- BaBi$_{2}$Si$_{3}$O$_{9}$(TeO$_{3}$) (P2$_{1}$3), temperature: 300: r²SCAN κ$_{lat}$ along the highest-conductivity axis (T = 300 K, r²SCAN) 1.64 W/m-K, average lattice thermal conductivity κ$_{L}$ at 300 K without isotope scattering (Boltzmann transport equation, r2SCAN) 1.64 W/m-K, four-phonon scattering fraction for heat-carrying modes at 300 K from the Boltzmann transport equation with r2SCAN 11.2 %, cutoff MFP giving half of the total lattice thermal conductivity at 300 K by the BTE with the r2SCAN meta-GGA 63.2 nm, lattice thermal conductivity along the a axis at 300 K from the Boltzmann transport equation with r2SCAN 1.64 W/m-K, lattice thermal conductivity along the b axis at 300 K (BTE, r2SCAN) 1.64 W/m-K
- Tl$_{2}$La$_{2}$GeSiO$_{8}$ (P2$_{1}$), temperature: 300: r²SCAN κ$_{lat}$ along the highest-conductivity axis (T = 300 K, r²SCAN) 1.50 W/m-K, average lattice thermal conductivity κ$_{L}$ at 300 K without isotope scattering (Boltzmann transport equation, r2SCAN) 1.46 W/m-K, four-phonon scattering fraction for heat-carrying modes at 300 K from the Boltzmann transport equation with r2SCAN 7.2 %, cutoff MFP giving half of the total lattice thermal conductivity at 300 K by the BTE with the r2SCAN meta-GGA 26.4 nm, lattice thermal conductivity along the a axis at 300 K from the Boltzmann transport equation with r2SCAN 1.37 W/m-K, lattice thermal conductivity along the b axis at 300 K (BTE, r2SCAN) 1.50 W/m-K